lanthanum fluorocarbonate [P-62m, hexagonal] by r²SCAN → formation energy -2.9 eV/atom
K2Zn(SeO3)2 [R-3m, rhombohedral] by r²SCAN → me* 0.83 m₀